At the r2SCAN+rVV10 level, SrPdSb [P-6m2, hexagonal] shows a magnitude of C_Q(Pd) of 134 MHz, a position of the highest-frequency peak in the palladium NQR spectrum of 40.3 MHz, a V_zz(Sb) of -4.28 ×10²¹ V/m², a (V_xx − V_yy)/V_zz at the Sb site of 0.00, a magnitude of C_Q(Sb) of 56.1 MHz and a position of the highest-frequency peak in the antimony NQR spectrum of 16.8 MHz.

At the r2SCAN level, Y2NiSb [Pnma] shows a magnitude of C_Q(Sb) of 79.7 MHz and a position of the highest-frequency peak in the antimony NQR spectrum of 22.9 MHz.

At the r2SCAN level, TiMo5Ga2 [P-4m2] shows a magnitude of C_Q(Ga) of 2.78 MHz and a position of the highest-frequency peak in the gallium NQR spectrum of 1.39 MHz.

At the r2SCAN level, K2PtIn2O6 [C2/m] shows a magnitude of C_Q(In) of 180 MHz and a position of the highest-frequency peak in the indium NQR spectrum of 30.0 MHz.

At the r2SCAN level, SrLa2Ge6 [P6/mmm] shows a magnitude of C_Q(La) of 6.39 MHz, a position of the highest-frequency peak in the lanthanum NQR spectrum of 1.37 MHz, a V_zz(Ge) of -8.68 ×10²¹ V/m², a (V_xx − V_yy)/V_zz at the Ge site of 0.08, a magnitude of C_Q(Ge) of 41.1 MHz and a position of the highest-frequency peak in the germanium NQR spectrum of 6.85 MHz.

According to r2SCAN, Sc4CuZn2Ga [R-3m, rhombohedral] has a magnitude of C_Q(Zn) of 1.04 MHz, a position of the highest-frequency peak in the zinc NQR spectrum of 0.312 MHz, a V_zz(Ga) of -0.70 ×10²¹ V/m², a (V_xx − V_yy)/V_zz at the Ga site of 0.00, a magnitude of C_Q(Ga) of 2.88 MHz and a position of the highest-frequency peak in the gallium NQR spectrum of 1.44 MHz.

At the r2SCAN+rVV10 level, Sr4GeAs4 [P42/nmc, tetragonal] shows a magnitude of C_Q(Ge) of 0.844 MHz, a position of the highest-frequency peak in the germanium NQR spectrum of 0.141 MHz, a V_zz(As) of 23.7 ×10²¹ V/m², a (V_xx − V_yy)/V_zz at the As site of 0.34, a magnitude of C_Q(As) of 179 MHz and a position of the highest-frequency peak in the arsenic NQR spectrum of 90.9 MHz.

According to r2SCAN, LiThAlSi2 [I-4m2, tetragonal] has a magnitude of C_Q(Th) of 1689 MHz, a position of the highest-frequency peak in the thorium NQR spectrum of 507 MHz, a V_zz(Al) of -0.13 ×10²¹ V/m², a (V_xx − V_yy)/V_zz at the Al site of 0.00, a magnitude of C_Q(Al) of 0.465 MHz and a position of the highest-frequency peak in the aluminum NQR spectrum of 0.139 MHz.

According to r2SCAN, Na2BaNb2O7 [Imm2, orthorhombic] has a magnitude of C_Q(Ba) of 11.9 MHz, a position of the highest-frequency peak in the barium NQR spectrum of 6.14 MHz, a V_zz(Nb) of 11.1 ×10²¹ V/m², a (V_xx − V_yy)/V_zz at the Nb site of 0.91, a magnitude of C_Q(Nb) of 85.5 MHz and a position of the highest-frequency peak in the niobium NQR spectrum of 13.3 MHz.

According to r2SCAN, MgZr2Ga2 [P4/mbm, tetragonal] has a magnitude of C_Q(Zr) of 29.7 MHz, a position of the highest-frequency peak in the zirconium NQR spectrum of 8.46 MHz, a V_zz(Ga) of -1.77 ×10²¹ V/m², a (V_xx − V_yy)/V_zz at the Ga site of 0.42, a magnitude of C_Q(Ga) of 7.31 MHz and a position of the highest-frequency peak in the gallium NQR spectrum of 3.76 MHz.

At the r2SCAN level, CaLaAlO4 [I4mm] shows a magnitude of C_Q(La) of 62.4 MHz, a position of the highest-frequency peak in the lanthanum NQR spectrum of 13.4 MHz, a V_zz(Al) of 1.82 ×10²¹ V/m², a (V_xx − V_yy)/V_zz at the Al site of 0.00, a magnitude of C_Q(Al) of 6.45 MHz and a position of the highest-frequency peak in the aluminum NQR spectrum of 1.93 MHz.

According to r2SCAN+rVV10, RbInPaCl6 [P-31c, trigonal] has a magnitude of C_Q(In) of 53.6 MHz, a position of the highest-frequency peak in the indium NQR spectrum of 8.94 MHz, a V_zz(Cl) of 3.85 ×10²¹ V/m², a (V_xx − V_yy)/V_zz at the Cl site of 0.56, a magnitude of C_Q(Cl) of 7.60 MHz and a position of the highest-frequency peak in the chlorine NQR spectrum of 3.99 MHz.

According to r2SCAN+U, NiRuTeO6 [P-31c, trigonal] has a magnitude of C_Q(Ru) of 36.1 MHz, a position of the highest-frequency peak in the ruthenium NQR spectrum of 10.8 MHz, a V_zz(Te) of 4.57 ×10²¹ V/m², a (V_xx − V_yy)/V_zz at the Te site of 0.00, a V_zz(O) of -11.3 ×10²¹ V/m² and a (V_xx − V_yy)/V_zz at the O site of 0.64.

According to r2SCAN+rVV10, RbGeTe3 [P-1, triclinic] has a magnitude of C_Q(Ge) of 25.9 MHz and a position of the highest-frequency peak in the germanium NQR spectrum of 4.16 MHz.

At the r2SCAN level, Sc2Rh3Al [Cmmm, orthorhombic] shows a magnitude of C_Q(Al) of 3.61 MHz and a position of the highest-frequency peak in the aluminum NQR spectrum of 1.02 MHz.

At the r2SCAN level, Ca3Pd9B2Bi [P-3m1] shows a magnitude of C_Q(Bi) of 119 MHz and a position of the highest-frequency peak in the bismuth NQR spectrum of 19.9 MHz.